The (001) surface of MgCo4Ge6 [I-42m] (8.6 Å film) was studied in LDA (remark: doubtful: the average over energy may be far from the value at the Fermi level itself, and can even change the other way), where its density of states within about 0.2 eV of the Fermi energy equals 0.403 states/eV per atom.

The (110) surface of CaYAuSn [F-43m] (10.3 Å film) was studied in PBEsol (remark: doubtful), where its density of states within about 0.2 eV of the Fermi energy equals 0.318 states/eV per atom.

Within r2SCAN, a (0001)-oriented rhombohedral Au₂AgZn₄ surface [R3̄m] (6.9 Å film) is found to have a density of states within about 0.2 eV of the Fermi energy of 0.337 states/eV per atom.

BaPdAgZn [R3m] was studied in r²SCAN-L, where its density of states within about 0.2 eV of the Fermi energy equals 0.396 states/eV per atom and its average Fermi velocity equals 5.718 10⁵ m/s.

Within v2-sregTM, a (101)-oriented tetragonal Pt₂Ag₃ surface [I4/mmm] (8.3 Å film) is found to have a density of states within about 0.2 eV of the Fermi energy of 0.520 states/eV per atom.

hexagonal Mg₃Sc₃Pd₂Au [P6̄2m] was studied in HSE12, where its density of states within about 0.2 eV of the Fermi energy equals 0.610 states/eV per atom.

Within TM, orthorhombic CoZnSn [Ama2] is found to have a density of states within about 0.2 eV of the Fermi energy of 0.561 states/eV per atom.

Fe5Co4Ni [P4/m] was studied in HSEsol, where its density of states within about 0.2 eV of the Fermi energy equals 0.292 states/eV per atom, its near-E_F spin polarization equals -23.16 % and its highest spin moment of any atom equals 3.369 Bohr magnetons.

Within TM, a (110)-cut slab of Ag₃Al₇ (about 12 Å thick ({551} on the underlying cubic axes), with Sn for the outermost Al) (remark: doubtful) is found to have a density of states within about 0.2 eV of the Fermi energy of 0.341 states/eV per atom.

Within HSE06, a (101̄0)-oriented hexagonal Hf₃Ti₃Ge₂Si surface [P6̄2m] (18.1 Å film) is found to have a density of states within about 0.2 eV of the Fermi energy of 0.476 states/eV per atom.

Within PBEsol, a (110)-oriented cubic ScZrRuIr surface [F4̄3m] (9.1 Å film) (remark: doubtful) is found to have a density of states within about 0.2 eV of the Fermi energy of 0.690 states/eV per atom.

The (110) surface of Au8Ag [I4/mmm] (6.1 Å film) was studied in PBEsol (remark: doubtful), where its density of states within about 0.2 eV of the Fermi energy equals 0.322 states/eV per atom.

Within HSE06, a (010) slab of orthorhombic titanium monosilicide (TiSi) [Cmcm] (14.0 Å film) is found to have a density of states within about 0.2 eV of the Fermi energy of 0.523 states/eV per atom.

Within r2SCAN, a (001)-oriented monoclinic VMo₂ surface [C2/m] (4.4 Å film) is found to have a density of states within about 0.2 eV of the Fermi energy of 1.347 states/eV per atom.

Within HSE06, a (100)-oriented tetragonal HfNb₂VC₄ surface [I4/mmm] (11.1 Å film) is found to have a density of states within about 0.2 eV of the Fermi energy of 0.319 states/eV per atom.

Within rev-vdW-DF2, a (110)-oriented tetragonal RuPt₄Pd surface [P4/mmm] (7.7 Å film) is found to have a density of states within about 0.2 eV of the Fermi energy of 1.491 states/eV per atom.

Within r²SCAN+SOC, a (101)-oriented ThCr2Si2-type SrRh₂As₂ surface (15.2 Å film) is found to have a density of states within about 0.2 eV of the Fermi energy of 0.406 states/eV per atom.

Within LDA (VWN), rhombohedral CaGe₂As₂ [R3̄m] is found to have a density of states within about 0.2 eV of the Fermi energy of 0.064 states/eV per atom.

Within WC, a (001)-cut slab of Mg₄Y₃Cu₂ (about 8 Å thick (on the ordered crystal's own axes)) is found to have a density of states within about 0.2 eV of the Fermi energy of 0.792 states/eV per atom.

Within HSE06, tetragonal CeTiGe [I4/mmm] is found to have a density of states within about 0.2 eV of the Fermi energy of 0.351 states/eV per atom, a near-E_F spin polarization of 47.43 % and a highest spin moment of any atom of 1.211 Bohr magnetons.

Within HSE06, a (112̄0)-oriented rhombohedral MgYPd₄Sn₂ surface [R3̄m] (9.2 Å film) (remark: doubtful) is found to have a density of states within about 0.2 eV of the Fermi energy of 0.378 states/eV per atom.

The (110) surface of RuIr4Co3 [P4/mmm] (3.7 Å film) was studied in PBEsol, where its density of states within about 0.2 eV of the Fermi energy equals 1.882 states/eV per atom, its near-E_F spin polarization equals -16.64 % and its highest spin moment of any atom equals 1.271 Bohr magnetons.

a (010)-oriented orthorhombic NbRu₂NiAl₂ surface [Amm2] (6.3 Å film) was studied in PBEsol, where its density of states within about 0.2 eV of the Fermi energy equals 0.722 states/eV per atom.

Within HSE12s, monoclinic Pt₅Cu [C2/m] is found to have a density of states within about 0.2 eV of the Fermi energy of 0.721 states/eV per atom.